Computed values

When the (11-2) facet of Pd5Ge [C2/m] (terminated by 2 Pd over PdGe) is calculated with r2SCAN meta-GGA, the surface formation energy is 1.3 J/m2.
We ran r2SCAN on a learned potential's paths on Zn migration by the interstitial mechanism in zinc-blende ZnS [F-43m] (charge: 2, path: the easiest) and found that its migration barrier is 0.68 eV.
We ran r2SCAN with HSE06 band edges on antisite Cu on the Zn sublattice (Cu_Zn) in GaZnCuSe3 [Cm] (in the growth environment that most promotes this defect) and found that its formation energy with the Fermi level at midgap is -0.14 eV.
When F replacing S (F_S) in SnZnBaS4 [Fdd2] (16b site (0.13, 0.46, 0.88)) is calculated with HSE06 hybrid DFT, the (-1/+1) CTL above the VBM is 2.16 eV and the (-1/+1) CTL below the CBM is 1.26 eV.
We ran HSE06 hybrid DFT on the (001) facet of C9H11Cu2N15 [P-1] (terminated by HN over N, from the bulk band edges) and found that its CBM depth below vacuum is 3.8 eV.
When Mo vacancy in MoTe2 [P-6m2] (site 2g at 0 0 0.25, in the growth that favours it most) is calculated with r2SCAN+rVV10 with HSE06 band edges (remark: further charges may be stable), the formation energy with the Fermi level at midgap is 2.62 eV.
When the (01-12) facet of Zn17Ho2 [R-3m] (terminated by 3 Zn over 3 Zn and 3 Zn and, on the other side, terminated by 3 Zn over 3 Zn and Ho) is calculated with r2SCAN meta-GGA, the mean surface energy γ is 1.30 J/m2 and the half the trace of the mean surface stress tensor (tensile positive) is 0.9 N/m.
We ran r2SCAN meta-GGA on the (010) facet of brannerite-type V2CuO6 [C2/m] (terminated by a half-occupied layer of V2CuO6 over V2CuO6) and found that its local moment on the copper atoms nearest the surface is 0.63 Bohr magnetons.
When the (102) facet of AlAg2BSe4 [I-4] (terminated by 2 Se over Ag2AlBSe, from the bulk band edges) is calculated with r2SCAN meta-GGA, the E_vac − E_VBM is 5.8 eV.
We ran r2SCAN+rVV10 with HSE06 band edges on Al on Mg's site in Mg4ZnSe5 [R3m] (site 3a at 0 0 0.4, in the growth that favours it most) and found that its formation energy with the Fermi level at midgap is -0.49 eV.
When the (110) facet of In2CuAgS4 [I-4] (terminated by S over AgIn and, on the other side, terminated by CuInS2 over S) is calculated with r2SCAN meta-GGA, the mean surface energy γ is 0.48 J/m2 and the half the trace of the mean surface stress tensor (tensile positive) is 0.3 N/m.
We ran r2SCAN meta-GGA on the (010) surface of Ca3IrO6 [P21/c] (ending in O over O) and found that its E − E_VBM of occupied surface states is 0.51 eV and its isotropic surface stress f (tensile positive) is -0.2 N/m.